DFT results

Formula; Functional; Remark; Result
Al/Rh-terminated RhAl(110) with adsorbed Al(C₂H₅)₂; rev-vdW-DF2; -; "shortest Al–Rh bond length between adsorbate and surface 2.41 Å; shortest Al(adsorbate)–Al(surface) bond length 2.90 Å; shortest C–Rh bond length between adsorbate and surface 2.32 Å; longest Al–C bond in the adsorbed species 2.24 Å; longest C–C bond in the adsorbed species 1.54 Å"
Al(CH₃)F₂/Rh(211); rev-vdW-DF2; some starts fell apart, so it may be short-lived; "shortest Al–Rh bond length between adsorbate and surface 2.45 Å; shortest C–Rh bond length between adsorbate and surface 2.13 Å; shortest F–Rh bond length between adsorbate and surface 2.34 Å; Al–C bond distance in the adsorbate 2.36 Å; longest C–H bond in the adsorbed species 1.11 Å; longest Al–F bond in the adsorbed species 1.73 Å"